First-principles data

[r²SCAN] GaMo2O6 (P42/mnm, no. 136): largest local moment = 0.18 Bohr magnetons, magnetization = 0.00 T, absolute DOS spin polarization at EF = 0.00 %, ferromagnetic stabilization energy relative to the lowest competing magnetic order = -10 meV per magnetic atom
[HSE06] KLaO6VW (R-3, no. 148): largest local moment = 2.10 Bohr magnetons, ferromagnetic stabilization energy relative to the lowest competing magnetic order = -35.9 meV per magnetic atom
[r²SCAN] Al8Fe3Ru4 (R-3m, no. 166): largest local moment = 2.27 Bohr magnetons, magnetization = 0.07 T, absolute DOS spin polarization at EF = 9 %, ferromagnetic stabilization energy relative to the lowest competing magnetic order = -25 meV per magnetic atom
[r²SCAN] Mn6N9Na (P-62m, no. 189): largest local moment = 1.43 Bohr magnetons, magnetization = 0.00 T, absolute DOS spin polarization at EF = 0.00 %, ferromagnetic stabilization energy relative to the lowest competing magnetic order = -104 meV per magnetic atom